At the MPB, on r2SCAN with the gap of HSE06 level, ordered Hf0.5Zr0.5O2 (Pc, no. 7) shows a shortest wavelength with anomalous dispersion in a waveguide of 510 nm.
According to MPB, on r2SCAN with the gap of HSE06, InS (Pnnm, no. 58) has a shortest wavelength with anomalous dispersion in a waveguide of 821 nm.